DFT results

1. amorphous InGaZnO4 with a low mass density of 5.24 g cm⁻³, O atom (bonded to 1 In, 1 Ga and 1 Zn at 1.80 to 2.12 Å), defect-free, quenched sample 5: LAK on r2SCAN geometries (remark: such values missed their lab check; a learned potential made the glass) nuclear quadrupole coupling constant C_Q of ¹⁷O 5.09 MHz